r²SCAN+rVV10 gives RaHI [#129] a conduction-band effective mass parallel to the ab plane of 0.39 m_e and an effective electron mass in the c direction of 0.75 m_e.

r²SCAN+U gives Cu₂AuF₆ [#15] a shortest Cu–F bond length of 1.87 Å and a shortest Au–F bond length of 2.09 Å.

DFT-r2SCAN predicts that La₂YAl₃ [#65] has an occupation n_3p per Al atom of 2.0 and an Al 3p-band center vs. EF (occupied states) of -1.76 eV.

DFT-r2SCAN predicts that Sc₃Mo₄ [#139] has a computed bandgap energy of 0.00 eV.

r²SCAN+rVV10 gives C₁₅H₁₄BrCuN₃O₂ [#2] a hole mass along the a-axis of 3.4 m_e.

DFT-r2SCAN predicts that DyAsSe [#62] has a reflectance dip wavelength of 420 nm and a reflectivity at the bottom of the spectral dip of 31 %.

r²SCAN + spin-orbit coupling predicts that C₁₄H₈AuFeN₇ [#12] has a VB spin splitting of 0.00 meV, a valence-band spin-splitting coefficient α of 0.00 eV Å, a CB spin splitting of 0.00 meV and a linear spin-splitting coefficient of the conduction band of 0.00 eV Å.

DFT-r2SCAN predicts that Ba4Pd2Au [I-42d] has a 450 nm reflectance of 41 %, a 550 nm reflectance of 32 %, a 633 nm reflectance of 48 % and a 650 nm reflectance of 50 %.

DFT-r2SCAN gives Ta3WMo2 [P4/mmm] a bulk modulus of 246 GPa.

DFT-r2SCAN predicts that AgPd₄Se₈ [#216] has a mean atomic volume of 23.0 Å3/atom.

DFT-r2SCAN gives BaPF [#63] a formation energy of -2.57 eV atom⁻¹.

DFT-r2SCAN gives K₂IF₇ [#15] an occupation n_3p per K atom of 6.0, an occupied K 3p band center relative to the valence band maximum of -10.59 eV, an occupation n_5p per I atom of 1.8, an occupied I 5p band center relative to the valence band maximum of -6.32 eV, an occupation n_2p per F atom of 5.6 and an occupied F 2p band center relative to the valence band maximum of -2.80 eV.

DFT-r2SCAN predicts that BaB4O6F2 [Cc] has a single-crystal elastic constant C11 of 143 GPa, a single-crystal elastic constant C12 of 16.4 GPa, a single-crystal elastic constant C13 of 18.6 GPa, a single-crystal elastic constant C22 of 151 GPa, a single-crystal elastic constant C23 of 21.2 GPa and a single-crystal elastic constant C33 of 31.5 GPa.

DFT-r2SCAN predicts that BaSrAu₂Ga₂ [#164] has a ⟨V_Bader⟩(Ba) of 28.4 Å³, a ⟨V_Bader⟩(Sr) of 19.3 Å³, a ⟨V_Bader⟩(Au) of 33.0 Å³ and a ⟨V_Bader⟩(Ga) of 23.5 Å³.

DFT-r2SCAN predicts that LaAgIn [#44] has a shortest Ag–In bond length of 2.84 Å, a shortest La–In bond length of 3.34 Å and a shortest La–Ag bond length of 3.36 Å.

DFT-r2SCAN predicts that CaMg₂Cu₃ [#194] has an EFG tensor eigenvalue Vzz for Ca of -0.43 ×10²¹ V/m², a η of the EFG at Ca of 0.00, a modulus of the calcium nuclear quadrupole coupling e²Qq/h of 0.422 MHz, a Ca NQR frequency ν_NQR (highest line) of 0.091 MHz, an EFG tensor eigenvalue Vzz for Mg of 1.03 ×10²¹ V/m² and a η of the EFG at Mg of 0.00.

DFT-r2SCAN gives YPdAl₆ [#123] a 450 nm reflectance of 60 %, a 550 nm reflectance of 59 %, a 633 nm reflectance of 60 % and a 650 nm reflectance of 61 %.

r²SCAN+rVV10 gives C₄H₁₂CaO₁₀ [#2] an average Bader charge of Ca of 1.68 e, an average Bader charge of H of 0.54 e, an average Bader charge of C of 1.13 e and an average Bader charge of O of -1.26 e.

DFT-r2SCAN gives CaCd₂In [#63] a dNN(Cd–Cd) of 2.87 Å, a shortest Cd–In bond length of 2.96 Å and a shortest Ca–In bond length of 3.29 Å.

DFT-r2SCAN gives FeRh₆Ir [#225] an ε′(633 nm) of -33 and an imaginary part of the dielectric constant at a wavelength of 633 nm of 35.

r²SCAN shifted to the HSE06 gap predicts that CsCu(SO₄)₂ [#12] has a long-wavelength refractive index of 2.01, an optical permittivity ε_opt of 4.05, a refractive index n (λ = 589 nm) of 3.02, a Δn(λ → ∞) of 0.204, a 589 nm birefringence of 1.218 and a direct absorption onset at α = 1 μm⁻¹ of 2.00 eV.

DFT-r2SCAN predicts that Pt₁₄AuIn [#38] has an EFG tensor eigenvalue Vzz for In of 3.71 ×10²¹ V/m², a η of the EFG at In of 0.58, a modulus of the indium nuclear quadrupole coupling e²Qq/h of 69.3 MHz and an In NQR frequency ν_NQR (highest line) of 11.2 MHz.

DFT-r2SCAN gives WCoNi₂ [#119] a DOS at the Fermi level of 0.61 per eV per atom.

DFT-r2SCAN predicts that CsLiSO₄ (cesium lithium sulfate) [#62] has a me* (DOS) of 0.52 m_e, a Nc at 300 K of 9.5e+18 cm^-3, a ΔE to next CB of 0.64 eV, a hole effective mass of 4.3 m_e, a DOS effective mass m*_DOS (holes) of 7.6 m_e and an effective density of states in the valence band at 300 K of 5.3e+20 cm^-3.

DFT-HSE06 predicts that Cs2BaNpSe4 [P2/m] has a computed direct gap Eg^dir of 1.90 eV.

DFT-r2SCAN gives Sc₃MoRu₄ [#166] a mean atomic volume of 15.8 Å3/atom.

r²SCAN shifted to the HSE06 gap + spin-orbit coupling gives BiMgSe₂I [#12] a long-wavelength refractive index of 2.99, an optical permittivity ε_opt of 8.93, a refractive index n (λ = 589 nm) of 3.59, a Δn(λ → ∞) of 0.346, a 589 nm birefringence of 0.620 and a direct absorption onset at α = 1 μm⁻¹ of 1.79 eV.

DFT-r2SCAN predicts that SrZrGeO₅ [#15] has a modulus of the zirconium nuclear quadrupole coupling e²Qq/h of 69.9 MHz, a Zr NQR frequency ν_NQR (highest line) of 20.7 MHz, an EFG tensor eigenvalue Vzz for Ge of 2.13 ×10²¹ V/m², a η of the EFG at Ge of 0.74, a modulus of the germanium nuclear quadrupole coupling e²Qq/h of 10.1 MHz and a Ge NQR frequency ν_NQR (highest line) of 1.60 MHz.

DFT-r2SCAN gives Nb₆RhSn [#200] a modulus of elasticity in shear of 73.0 GPa, a Young's modulus of elasticity of 194 GPa, a ν of 0.33, a calculated density of 9.08 g/cm³, a K of 187 GPa and an elastic anisotropy index Aᵁ of 0.24.

DFT-r2SCAN predicts that Sc5Ru4Pd [P4/mmm] has an imaginary part of the dielectric constant due to interband transitions at 3 eV of 13 and an imaginary part of the dielectric constant due to interband transitions at 5 eV of 12.

DFT-r2SCAN gives Ba2Cu4Zn5 [C2/m] an occupation n_5p per Ba atom of 6.0, a Ba 5p-band center vs. EF (occupied states) of -13.72 eV, an occupation n_3d per Cu atom of 9.8, a Cu 3d-band center vs. EF (occupied states) of -3.18 eV, an occupation n_3d per Zn atom of 10 and a Zn 3d-band center vs. EF (occupied states) of -7.47 eV.

DFT-r2SCAN gives Y₃Sc₂S₇ [#12] an absorption cross section per particle volume (C_abs/V) for a small sphere immersed in water, 400 to 700 nm of 1.6 μm²/μm³ and an absorption cross section per particle volume (C_abs/V) for a small sphere immersed in water, 700 to 1350 nm of 8.5 μm²/μm³.